[r2SCAN-D4/SMD//B3LYP-D4] Cl2 + SiH(SiH3)3 → HCl + SiCl(SiH3)3 (in water), undissociated species, c = 1 mol/L, pure H2O as implicit solvent only (remark: checked against only a few measurements): Gibbs free energy of reaction at 25 °C = -267.5 kJ/mol
[r2SCAN+rVV10] α-cristobalite SiO2(101) with 4.9 single Si-OH groups per nm², reaction O-WCl4* + NH3 → O-WCl3(NH2)* + HCl (co-reactant's ligand exchange; following O-H* + WCl5 → O-WCl4* + HCl; the grafted W is bonded to one O and one OH of the surface), periodic surface cell, 1.63 nm² (remark: the saddle may be that of another motion): zero-point energy correction to the activation energy from the adsorbed state = -0.18 eV, difference in zero-point energy between the transition state and the separated reactants = -0.05 eV